Simulation summary

β-Ga2O3:Zr (C2/m, [Zr] = 9.5×10²⁰ cm⁻³, on 2.5% of Ga sites), periodic array of neutral dopants, site beside 6 O, at the undoped r2SCAN lattice, no spin-orbit coupling by TASK on r2SCAN geometries (remark: the same calculation in HSE06 missed its lab check) -> theoretical doping-induced change in the separation of the host-like conduction and valence band edges 0.056 eV
4H-SiC (P63mc) doped with 3.8×10²⁰ cm⁻³ Ge (0.781% of the Si sublattice), periodic array of neutral dopants, site beside 4 C (hexagonal), at the undoped r2SCAN lattice, site symmetry 3m, no spin-orbit coupling by r2SCAN (remark: the same calculation in HSE06 missed its lab check; another form is close in energy, and other methods may prefer it) -> theoretical doping-induced change in the separation of the host-like conduction and valence band edges 0.003 eV
InGaZnO4 (R3m) with Nb on 6.25% of the Zn sites (7.7×10²⁰ cm⁻³), crystal with Ga and Zn in separate layers, periodic array of neutral dopants, at the undoped r2SCAN lattice, no spin-orbit coupling by r2SCAN (remark: the same calculation in HSE06 missed its lab check; dopant states pin the Fermi level, so the carrier count is an estimate) -> theoretical doping-induced change in the separation of the host-like conduction and valence band edges 0.065 eV
Te-doped Si3Ge (P-4m2, 1.5×10²¹ cm⁻³, 4.17% of Si sites substituted), ordered alloy, periodic array of neutral dopants, site beside 2 Si and 2 Ge, at the undoped r2SCAN lattice, site symmetry mm2, no spin-orbit coupling by LAK on r2SCAN geometries (remark: the same calculation in HSE06 missed its lab check; another form is close in energy, and other methods may prefer it) -> theoretical doping-induced change in the separation of the host-like conduction and valence band edges 0.010 eV
Cl-doped β-Ga2O3 (C2/m, 2.78% of O sites substituted, 1.6×10²¹ cm⁻³), periodic array of neutral dopants, site beside 3 Ga (1 of them tetrahedral), at the undoped r2SCAN lattice, site symmetry m, no spin-orbit coupling by HSE06 on r2SCAN geometries (remark: this method missed its lab check) -> theoretical doping-induced change in the separation of the host-like conduction and valence band edges -0.162 eV
Ge-substituted GaN (P63mc, Ga-site dopant fraction 6.25%, dopant concentration 2.7×10²¹ cm⁻³), periodic array of neutral dopants, at the undoped r2SCAN lattice, no spin-orbit coupling by r2SCAN (remark: the same calculation in HSE06 missed its lab check) -> theoretical doping-induced change in the separation of the host-like conduction and valence band edges -0.189 eV
β-Ga2O3 (C2/m) with Mo on 8.33% of the Ga sites (3.2×10²¹ cm⁻³), periodic array of neutral dopants, site beside 6 O, at the undoped r2SCAN lattice, no spin-orbit coupling by r2SCAN (remark: not checked against measurements; other states lie between the host-like edges) -> theoretical doping-induced change in the separation of the host-like conduction and valence band edges 0.325 eV
2H-WSe2 (P63/mmc) with a substitutional As_Se density of 6.7×10²⁰ cm⁻³ (2.08% of the Se sublattice), bulk layered crystal, periodic array of neutral dopants, at the undoped r2SCAN+rVV10 lattice, no spin-orbit coupling by HSE06 on r2SCAN+rVV10 geometries (remark: this method missed its lab check) -> theoretical doping-induced change in the separation of the host-like conduction and valence band edges -0.091 eV
O-substituted GaN (P63mc, N-site dopant fraction 2.78%, dopant concentration 1.2×10²¹ cm⁻³), periodic array of neutral dopants, at the undoped r2SCAN lattice, no spin-orbit coupling by r2SCAN (remark: the same calculation in HSE06 missed its lab check) -> theoretical doping-induced change in the separation of the host-like conduction and valence band edges -0.132 eV